Calculated properties

YScVAsO<sub>8</sub> (I-4m2)
functional: B3LYP
remark: doubtful: it includes the strain energy of another functional's geometry
energy of mixing from Y2VAsO8 and Sc2VAsO8 in the I-4m2 structure: 28.48 meV/atom